Computed values

Compound & System & Theory & Remark & ¹⁷O C_Q [MHz] & Quadrupolar asymmetry \\
\hline
InGaZnO$_{4}$ with an amorphous structure & O atom (bonded to 2 In and 1 Zn; 3.34 Å from the defect) at an O vacancy holding two H (charge 0; as one H on metal and a hydroxyl; the missing O was bonded to 3 In; nearest metals In at 2.0 Å, In at 2.1 Å, In at 2.3 Å, Zn at 3.0 Å and Zn at 3.2 Å) & r2SCAN & such values missed their lab check; a learned potential made the glass; it may ionize in a larger cell; includes a lasting rearrangement of the glass & 3.33 & 0.36 \\